DFT results

Crystal & Space group & experiment & Theory & Result \\
\hline
Ba2AlNbO6 & Fm-3m & - & PBEsol & density ρ 6.525 g/cm^3; average nearest-neighbour interatomic distance 2.136 Å; unit-cell edge length a 7.934 Å; Al-site bond length averaged over the 6 nearest neighbours 1.964 Å \\
NiAs-type RhBi & - & density = 12.65 g/cm³ (pycnometric), a = 4.08, c = 5.66 Å (B8) & PBE & density ρ 11.98 g/cm^3; average nearest-neighbour interatomic distance 2.804 Å; unit-cell edge length a 4.177 Å; c-axis length 5.721 Å; Rh-site bond length averaged over the 8 nearest neighbours 2.818 Å \\
RbCuMnN$_2$ & P-4m2, tetragonal & - & PBE & density ρ 4.605 g/cm^3; average nearest-neighbour interatomic distance 2.191 Å; unit-cell edge length a 3.616 Å; c-axis length 6.396 Å; Mn-site bond length averaged over the 4 nearest neighbours 1.999 Å \\
InBSb2 & P3m1 & - & PBEsol & density ρ 6.375 g/cm^3; average nearest-neighbour interatomic distance 2.498 Å; unit-cell edge length a 3.564 Å; c-axis length 26.22 Å; B-site bond length averaged over the 4 nearest neighbours 2.225 Å \\
Sn6O5Se & Amm2 & - & rev-vdW-DF2 & density ρ 6.078 g/cm^3; average nearest-neighbour interatomic distance 2.225 Å; unit-cell edge length a 10.72 Å; b-axis lattice constant 3.561 Å; c-axis length 12.47 Å; O-site bond length averaged over the 5 nearest neighbours 2.455 Å \\
Hf3ZrC3O & Pmmm & - & r²SCAN & density ρ 11.37 g/cm^3; average nearest-neighbour interatomic distance 2.279 Å; unit-cell edge length a 3.272 Å; b-axis lattice constant 4.597 Å; c-axis length 6.589 Å; O-site bond length averaged over the 6 nearest neighbours 2.368 Å \\
Ga4PN3 & P-43m & - & PBEsol & density ρ 5.479 g/cm^3; average nearest-neighbour interatomic distance 2.032 Å; unit-cell edge length a 4.742 Å; P-site bond length averaged over the 4 nearest neighbours 2.213 Å \\
B1 barium sulfide & - & density = 4.25 g/cm³, a = 6.39 Å (rock salt) & r²SCAN & density ρ 4.248 g/cm^3; average nearest-neighbour interatomic distance 3.211 Å; unit-cell edge length a 6.422 Å; S-site bond length averaged over the 6 nearest neighbours 3.211 Å \\
InAlAs2 & P3m1 & - & PBE & density ρ 4.584 g/cm^3; average nearest-neighbour interatomic distance 2.532 Å; unit-cell edge length a 4.199 Å; c-axis length 6.920 Å; In-site bond length averaged over the 4 nearest neighbours 2.637 Å \\
Pt8Ge3Si & P-6m2 & - & r²SCAN & density ρ 16.00 g/cm^3; average nearest-neighbour interatomic distance 2.517 Å; unit-cell edge length a 4.118 Å; c-axis length 12.77 Å; mean first-shell distance at the Pt site 2.868 Å \\
CaZrSi$_2$ & Amm2, orthorhombic & - & PBEsol & density ρ 3.988 g/cm^3; average nearest-neighbour interatomic distance 2.623 Å; unit-cell edge length a 3.726 Å; b-axis lattice constant 4.054 Å; c-axis length 10.34 Å; Ca-site bond length averaged over the 5 nearest neighbours 2.852 Å \\
Zn5HgS6 & P3m1 & - & PBEsol & density ρ 4.947 g/cm^3; average nearest-neighbour interatomic distance 2.334 Å; unit-cell edge length a 3.829 Å; c-axis length 19.03 Å; Zn-site bond length averaged over the 4 nearest neighbours 2.332 Å \\
ZrGeSiO$_6$ & P2, monoclinic & - & PBE & density ρ 2.840 g/cm^3; average nearest-neighbour interatomic distance 1.717 Å; unit-cell edge length a 5.378 Å; b-axis lattice constant 6.178 Å; c-axis length 5.696 Å; β (conventional cell) 117.2 ° \\
SnSSe & P-6m2, hexagonal & - & PBE+D3(BJ) & density ρ 5.563 g/cm^3; average nearest-neighbour interatomic distance 2.725 Å; unit-cell edge length a 3.721 Å; c-axis length 11.44 Å; Sn-site bond length averaged over the 6 nearest neighbours 2.725 Å \\
AuInV$_4$Se$_8$ & F-43m, cubic & - & PBEsol & density ρ 6.311 g/cm^3; average nearest-neighbour interatomic distance 2.515 Å; unit-cell edge length a 10.65 Å; V-site bond length averaged over the 6 nearest neighbours 2.544 Å \\
In$_3$P$_2$As & P6$_3$mc, hexagonal & - & LDA & density ρ 5.192 g/cm^3; average nearest-neighbour interatomic distance 2.543 Å; unit-cell edge length a 4.161 Å; c-axis length 20.53 Å \\